Relaxed structures from a DFT study of Pt(MeCp)Me3 adsorbed on 4H-SiC(0001), with one OH on each top Si atom

They can include metastable forms and reference structures, such as a clean host or a free molecule. Learned potentials proposed many of the starting structures, and made any amorphous part.

A slab (C57H40O12PtSi48), relaxed in r2SCAN+rVV10 with the first 36 atoms held:
158
Lattice="10.6518 0 0 -5.3259 9.2248 0 0 0 32" pbc="T T F"
H 0 0 5
H 5.326 0 5
H 2.663 1.538 5
H 7.989 1.538 5
H 0 3.075 5
H 5.326 3.075 5
H -2.663 4.613 5
H 2.663 4.613 5
H 0 6.15 5
H 5.326 6.15 5
H -2.663 7.688 5
H 2.663 7.688 5
C 0 0 6.098
C 5.326 0 6.098
C 2.663 1.537 6.098
C 7.989 1.537 6.098
C 0 3.075 6.098
C 5.326 3.075 6.098
C -2.663 4.612 6.098
C 2.663 4.612 6.098
C 0 6.15 6.098
C 5.326 6.15 6.098
C -2.663 7.687 6.098
C 2.663 7.687 6.098
Si 3.551 0 6.729
Si 8.877 0 6.729
Si 0.888 1.537 6.729
Si 6.213 1.537 6.729
Si -1.775 3.075 6.729
Si 3.551 3.075 6.729
Si 0.888 4.612 6.729
Si 6.213 4.612 6.729
Si -1.775 6.15 6.729
Si 3.551 6.15 6.729
Si -4.438 7.687 6.729
Si 0.888 7.687 6.729
C 3.55 0.001 8.617
C 8.876 0.001 8.617
C 0.888 1.537 8.616
C 6.213 1.536 8.617
C -1.776 3.076 8.617
C 3.55 3.076 8.617
C 0.887 4.611 8.617
C 6.213 4.611 8.617
C -1.776 6.151 8.617
C 3.55 6.151 8.617
C -4.439 7.686 8.617
C 0.887 7.686 8.617
Si 2.663 1.539 9.246
Si 7.988 1.539 9.246
Si 0 3.073 9.246
Si 5.326 3.073 9.246
Si -2.663 4.614 9.246
Si 2.663 4.614 9.246
Si 0 6.148 9.246
Si 5.326 6.148 9.245
Si -2.663 7.689 9.246
Si 2.662 7.689 9.246
Si -5.326 9.224 9.245
Si 0 9.223 9.246
C 2.662 1.542 11.129
C 7.988 1.542 11.13
C -0.001 3.071 11.13
C 5.325 3.071 11.129
C -2.663 4.617 11.13
C 2.662 4.617 11.129
C -0.001 6.146 11.129
C 5.326 6.144 11.128
C -2.664 7.692 11.13
C 2.662 7.692 11.129
C -0.001 9.22 11.13
C 5.326 9.221 11.127
Si 1.775 0.007 11.764
Si 7.1 0.007 11.765
Si 4.437 1.531 11.764
Si 9.764 1.531 11.764
Si 1.774 3.082 11.765
Si 7.1 3.082 11.764
Si -0.888 4.606 11.764
Si 4.437 4.606 11.764
Si -3.551 6.156 11.764
Si 1.774 6.156 11.763
Si -0.889 7.681 11.765
Si 4.44 7.681 11.76
C 4.446 7.671 13.646
C 1.78 0.018 13.656
C 7.104 0.017 13.659
C 4.442 1.522 13.655
C 9.769 1.52 13.656
C 1.779 3.093 13.657
C 7.106 3.092 13.657
C -0.883 4.596 13.657
C 4.442 4.596 13.656
C -3.546 6.166 13.657
C 1.779 6.167 13.654
C -0.884 7.67 13.657
Si 2.674 1.558 14.265
Si 8 1.556 14.265
Si 0.011 3.055 14.265
Si 5.337 3.055 14.265
Si -2.652 4.632 14.265
Si 2.673 4.633 14.267
Si 0.012 6.131 14.264
Si 5.335 6.132 14.262
Si -2.653 7.708 14.266
Si 2.678 7.706 14.257
Si 0.009 9.206 14.268
Si 5.336 9.204 14.265
O 2.771 1.636 15.915
O 8.107 1.637 15.913
O 0.105 2.978 15.915
O 5.44 2.974 15.915
O -2.549 4.71 15.915
O 2.773 4.708 15.917
O 0.111 6.054 15.915
O 5.437 6.054 15.911
O -2.56 7.79 15.917
O 2.84 7.756 15.891
O -5.211 9.131 15.914
O 0.092 9.136 15.915
H 1.974 2.016 16.317
H 7.302 1.99 16.324
H -0.697 2.603 16.313
H 4.638 2.607 16.32
H 1.987 5.104 16.326
H 7.301 5.072 16.324
H -0.685 5.671 16.317
H 4.615 5.741 16.324
H -3.348 8.196 16.312
H -0.705 8.75 16.313
H 4.64 8.775 16.335
H 2.08 8.061 16.409
H 5.932 7.201 18.073
H 6.561 0.335 18.555
H 9.228 0.802 18.669
C 2.005 8.819 18.698
H 0.851 6.92 18.833
C 1.806 7.423 18.835
C 3.419 9.065 18.764
C 4.083 7.821 18.933
C 3.083 6.8 18.994
C 5.557 7.612 19.015
H 3.269 5.741 19.096
H -4.576 8.552 19.207
H 5.816 6.909 19.809
Pt 2.723 8.203 20.824
H 6.696 1.123 21.474
C 7.582 0.663 21.913
H 8.418 1.363 21.868
H 1.483 6.158 21.876
H 5.085 8.438 21.9
H 0.47 7.617 22.035
C 1.481 7.218 22.134
C 4.191 7.906 22.23
H 4.403 6.837 22.3
H 7.376 0.421 22.954
H 1.81 7.334 23.165
H 3.901 8.275 23.213

A slab (C57H40O12PtSi48), relaxed in r2SCAN+rVV10 with the first 36 atoms held:
158
Lattice="10.6518 0 0 -5.3259 9.2248 0 0 0 32" pbc="T T F"
H 0 0 5
H 5.326 0 5
H 2.663 1.538 5
H 7.989 1.538 5
H 0 3.075 5
H 5.326 3.075 5
H -2.663 4.613 5
H 2.663 4.613 5
H 0 6.15 5
H 5.326 6.15 5
H -2.663 7.688 5
H 2.663 7.688 5
C 0 0 6.098
C 5.326 0 6.098
C 2.663 1.537 6.098
C 7.989 1.537 6.098
C 0 3.075 6.098
C 5.326 3.075 6.098
C -2.663 4.612 6.098
C 2.663 4.612 6.098
C 0 6.15 6.098
C 5.326 6.15 6.098
C -2.663 7.687 6.098
C 2.663 7.687 6.098
Si 3.551 0 6.729
Si 8.877 0 6.729
Si 0.888 1.537 6.729
Si 6.213 1.537 6.729
Si -1.775 3.075 6.729
Si 3.551 3.075 6.729
Si 0.888 4.612 6.729
Si 6.213 4.612 6.729
Si -1.775 6.15 6.729
Si 3.551 6.15 6.729
Si -4.438 7.687 6.729
Si 0.888 7.687 6.729
C 3.551 0.001 8.617
C 8.877 0.001 8.617
C 0.888 1.536 8.617
C 6.213 1.536 8.617
C -1.775 3.076 8.617
C 3.55 3.076 8.617
C 0.887 4.611 8.617
C 6.213 4.611 8.617
C -1.775 6.151 8.617
C 3.55 6.151 8.617
C -4.438 7.686 8.617
C 0.888 7.686 8.617
Si 2.663 1.539 9.246
Si 7.989 1.539 9.246
Si 0 3.073 9.246
Si 5.325 3.073 9.246
Si -2.663 4.614 9.246
Si 2.663 4.614 9.246
Si 0 6.149 9.245
Si 5.326 6.148 9.246
Si -2.663 7.689 9.246
Si 2.663 7.689 9.246
Si -5.326 9.223 9.247
Si 0 9.223 9.246
C 2.663 1.542 11.13
C 7.989 1.542 11.129
C 0 3.07 11.129
C 5.325 3.07 11.129
C -2.663 4.617 11.129
C 2.662 4.617 11.129
C 0 6.146 11.127
C 5.325 6.146 11.13
C -2.663 7.692 11.13
C 2.663 7.692 11.13
C 0 9.22 11.13
C 5.326 9.221 11.13
Si 1.775 0.006 11.765
Si 7.101 0.007 11.765
Si 4.438 1.531 11.764
Si 9.764 1.531 11.766
Si 1.775 3.081 11.764
Si 7.101 3.081 11.763
Si -0.886 4.607 11.761
Si 4.438 4.606 11.763
Si -3.552 6.157 11.765
Si 1.775 6.157 11.764
Si -0.887 7.68 11.764
Si 4.438 7.681 11.765
C -0.881 4.597 13.649
C 1.78 0.017 13.657
C 7.106 0.017 13.656
C 4.443 1.52 13.657
C 9.769 1.522 13.66
C 1.78 3.091 13.656
C 7.105 3.092 13.653
C 4.443 4.595 13.655
C -3.547 6.168 13.659
C 1.78 6.167 13.656
C -0.882 7.67 13.655
C 4.443 7.671 13.656
Si 2.674 1.557 14.265
Si 7.999 1.558 14.268
Si 0.011 3.059 14.265
Si 5.338 3.056 14.263
Si -2.65 4.632 14.257
Si 2.674 4.632 14.264
Si 0.011 6.129 14.267
Si 5.335 6.13 14.266
Si -2.65 7.707 14.265
Si 2.675 7.707 14.265
Si -5.314 9.206 14.266
Si 0.012 9.204 14.265
O 2.773 1.635 15.916
O 8.09 1.633 15.917
O 0.126 2.993 15.914
O 5.441 2.979 15.914
O -2.5 4.684 15.893
O 2.773 4.711 15.914
O 5.414 6.048 15.914
O 0.121 6.058 15.915
O -2.536 7.792 15.913
O 2.775 7.788 15.915
O -5.211 9.124 15.916
O 0.106 9.126 15.915
H 1.973 2.008 16.319
H 7.295 2.022 16.317
H 4.645 2.601 16.32
H -0.699 2.718 16.345
H 1.974 5.09 16.314
H -0.672 5.697 16.347
H 4.613 5.663 16.304
H -3.326 8.173 16.327
H 1.975 8.161 16.319
H -0.694 8.743 16.31
H 4.633 8.775 16.323
H 7.374 4.959 16.4
H 6.158 7.189 17.951
H -0.187 4.173 18.756
C -1.209 4.519 18.809
C -1.637 5.89 18.813
H -0.999 6.758 18.752
H 8.277 2.625 18.895
C 8.289 3.705 18.874
C 7.14 4.558 18.922
C -3.057 5.913 18.871
C -3.922 7.128 18.88
H 6.109 4.24 18.951
H -3.324 8.034 18.981
H 6.014 7.102 19.704
Pt -2.246 4.916 20.854
H 0.201 4.609 21.728
H 7.006 2.94 21.836
H -3.102 7.184 21.814
H -0.328 6.289 22.01
C -0.62 5.239 22.073
H 6.342 5.907 22.124
H 8.738 2.664 22.163
C 7.937 3.405 22.167
C -3.248 6.155 22.15
H -0.843 4.994 23.11
H 7.804 3.779 23.181
H -2.887 6.064 23.174
